First-principles data

When the etch step (*O)SiF3 + FNO(g) → *ONO + SiF4(g) (FNO breaking the last Si-O back bond; once the site has reacted with 2 HF) on α-cristobalite SiO2(101) with 4.9 single silanols per nm² (1.63 nm² cell) is calculated with HSE06-D3(BJ)//r2SCAN+rVV10 with a CCSD(T) cluster correction (remark: r2SCAN+rVV10 missed its lab check on barriers; a lower path may exist; the saddle may be that of another motion), the E_a (from the adsorbed state) is 0.61 eV, the relative TS energy (separated reactants = 0) is 0.15 eV and the reverse barrier height measured from the adsorbed product state is 0.37 eV.